Simulation summary

According to harmonic transition-state theory on r²SCAN+rVV10//rev-vdW-DF2, the reaction O3* → O2* + O* on Rh(211) precovered with 1.7 (MeCp) per nm² (1.78 nm² cell) (remark: the same calculation in rev-vdW-DF2 missed its lab check on clean surfaces' barriers; an adsorbed state may be short-lived; it may split as it lands; the layer has a lower arrangement that the search missed; no saddle was found on the path; the slab's lower magnetic state isn't used) has a log10 of the rate constant of the forward reaction in s⁻¹ at 200 °C of 12.5, a log10 of the rate constant of the forward reaction in s⁻¹ at 300 °C of 12.6 and a log10 of the rate constant of the forward reaction in s⁻¹ at 400 °C of 12.8.
According to harmonic transition-state theory on optB88-vdW//rev-vdW-DF2, RuCl2(CO)3* → RuCl2(CO)2* + CO* on C2H5-precovered Ru(0001) (3.9 C2H5/nm²) (slab area 1.02 × 10⁻¹⁴ cm² per cell) (remark: the same calculation in rev-vdW-DF2 missed its lab check on clean surfaces' barriers; may be too fast, as any rise to the separated fragments isn't counted) has a log10 of the rate constant of the forward reaction in s⁻¹ at 200 °C of 7.7, a log10 of the rate constant of the forward reaction in s⁻¹ at 300 °C of 8.6, a log10 of the rate constant of the forward reaction in s⁻¹ at 400 °C of 9.2 and a log10(sr) at 300 °C, with sr the reactive sticking coefficient without blocking by the layer of 0.0.
According to harmonic transition-state theory on r²SCAN+rVV10//rev-vdW-DF2, HCOOH(ads) → HCO(ads) + OH(ads) on Cl-covered Ir(111), initial Cl coverage 7.8 atoms nm⁻² (slab area 1.03 × 10⁻¹⁴ cm² per cell) (remark: the same calculation in rev-vdW-DF2 missed its lab check on clean surfaces' barriers; the layer rearranges into a higher form than its reference, and a lower one may exist; the search may have missed a lower arrangement of the layer) has a log10 of the rate constant of the forward reaction in s⁻¹ at 200 °C of 0.2, a log10 of the rate constant of the forward reaction in s⁻¹ at 300 °C of 1.9, a log10 of the rate constant of the forward reaction in s⁻¹ at 400 °C of 3.2, a base-10 logarithm of the per-site reverse rate constant in s⁻¹ at 300 °C and unit coverages of 8.2 and a log10(sr) at 300 °C, with sr the reactive sticking coefficient without blocking by the layer of -10.8.